Computed values

At the B2GP-PLYP-D3(BJ)//ωB97X-D3(BJ) level, gaseous Co(NH2)(iPr-amd)⁺ (quintet, cation of: amido(N,N'-diisopropylacetamidinato)cobalt) (remark: the triplet is spin-contaminated, so the true gap may differ much; a ground state's spin is unsure) shows a spin-state splitting E_triplet − E_quintet (no ZPE) of 0.05 eV.